## MoN4Ta2W (space group P-6m2, No. 187), niobium substitutional on tungsten, 1/4 substitution
r2SCAN results
remark: doubtful: it includes the strain energy of another functional's geometry
energy of substitution: -1.9 eV

## AlCu2GaO4 (space group P-3m1, No. 164), cadmium substitutional on gallium, 1/4 substitution
r2SCAN results
remark: doubtful: it includes the strain energy of another functional's geometry
energy of substitution: 4.1 eV